Calculated properties

Calculations on Ta6CN5 in Amm2 with hybrid DFT (HSE06) yield a density of states within about 0.4 eV of the Fermi level of 0.109 states/eV per atom.
With DFT (r2SCAN), we obtain for trigonal B6Sb5P in P31m, no. 157 (remark: doubtful) a static dielectric constant of 11.
Calculations on rhombohedral tantalum(IV) selenide in R-3m, no. 166 (+2.25% shear strain between [1-100] and [11-20]) with r2SCAN+D3(BJ) yield a mean distance to the nearest neighbour of 2.584 Å, a shortest distance from Ta to its first shell of neighbours of 2.584 Å and a longest distance from Ta to its first shell of neighbours of 2.595 Å.
Calculations on tetragonal magnesium copper indium selenide (Mg2CuInSe4) in I-42m, no. 121 (on the lattice of Mg2CuGaSe4) with hybrid DFT (HSE06) yield a computed band gap of 2.1 eV.
With DFT (r2SCAN), we obtain for orthorhombic CaLaMg4 intermetallic in Immm, no. 71 (remark: without LO-TO splitting) a highest zone-center phonon of 238 cm-1.
With PET-MAD-S 1.6 (machine-learned potential), we obtain for RuCu2Al2 in P3m1 a formation energy of -0.2 eV/atom.
Calculations on AgTlSe2 in R-3m (+2.4% biaxial strain in the (11-20) plane) with PET-MAD-S 1.6 (machine-learned potential) yield an energy relative to the unstrained cell of 6.675 meV/atom and a mean in-plane stress, positive in tension of 1.863 GPa.
Calculations on Hf2CS in R3m with r2SCAN+SOC yield a volume of 15 Å³/atom.